We ran DFT (PBE) on Ge incorporated on the C sublattice (next to 3 C and 1 Si) in cubic SiC7 in P-43m, #215 (substituted fraction x = 1/28) and found that its lattice constant a is 3.883 Å, its mean distance from the doped site to its 4 nearest neighbours is 1.945 Å and its change in volume per atom is 5.830 %. Measurements on HfSiO4 (I41/amd) find a = 6.572, c = 5.963 Å (zircon) and a density of 7 g/cm³ (hafnon, zircon type). When hafnon (HfSiO4) is calculated with DFT (PBE), the lattice constant a is 6.659 Å, the lattice constant c is 6.026 Å, the density is 6.727 g/cm³, the mean distance to the nearest neighbour is 1.730 Å and the shortest distance between two atoms is 1.647 Å.